{"formula": "BaAg2Al2", "sg": "I4/mmm", "xc": "r2SCAN meta-GGA", "R at λ = 450 nm [%]": 55, "R at λ = 550 nm [%]": 70, "R at λ = 633 nm [%]": 69, "R at λ = 650 nm [%]": 68}
{"formula": "WNi2", "sg": "Immm", "xc": "r2SCAN meta-GGA", "R at λ = 450 nm [%]": 61, "R at λ = 550 nm [%]": 57, "R at λ = 633 nm [%]": 58, "R at λ = 650 nm [%]": 58}
{"formula": "Mg3IrPd2Ga3", "sg": "P-62m", "xc": "r2SCAN meta-GGA", "R at λ = 450 nm [%]": 48, "R at λ = 550 nm [%]": 57, "R at λ = 633 nm [%]": 70, "R at λ = 650 nm [%]": 71}
{"formula": "YZrPd2", "sg": "Amm2", "xc": "r2SCAN meta-GGA", "R at λ = 450 nm [%]": 44, "R at λ = 550 nm [%]": 51, "R at λ = 633 nm [%]": 54, "R at λ = 650 nm [%]": 54}
{"formula": "BaPt2Cu3", "sg": "P6/mmm", "xc": "r2SCAN meta-GGA", "R at λ = 450 nm [%]": 48, "R at λ = 550 nm [%]": 54, "R at λ = 633 nm [%]": 54, "R at λ = 650 nm [%]": 55}
{"formula": "Ru2AlSn", "sg": "P4/mmm", "xc": "r2SCAN meta-GGA", "R at λ = 450 nm [%]": 44, "R at λ = 550 nm [%]": 42, "R at λ = 633 nm [%]": 38, "R at λ = 650 nm [%]": 37}
{"formula": "Nb6PtCu", "sg": "Pm-3", "xc": "r2SCAN meta-GGA", "R at λ = 450 nm [%]": 67, "R at λ = 550 nm [%]": 63, "R at λ = 633 nm [%]": 65, "R at λ = 650 nm [%]": 66}
{"formula": "Y2CoInC", "sg": "P4/mmm", "xc": "r2SCAN meta-GGA", "R at λ = 450 nm [%]": 49, "R at λ = 550 nm [%]": 50, "R at λ = 633 nm [%]": 50, "R at λ = 650 nm [%]": 50}